First-principles data

## InGaZnO$_4$ in the amorphous phase, 12 O atoms (those within 4 Å of the defect) at an O vacancy (charge 0; the missing O was bonded to 1 In and 3 Zn; nearest metals Zn at 1.6 Å, Zn at 1.8 Å, In at 1.9 Å, Zn at 2.5 Å and Ga at 3.3 Å)
r2SCAN results
remark: not checked against measurements; a learned potential made the glass
mean initial-state chemical shift in O 1s binding energy with respect to the same sites in the defect-free host: 0.06 eV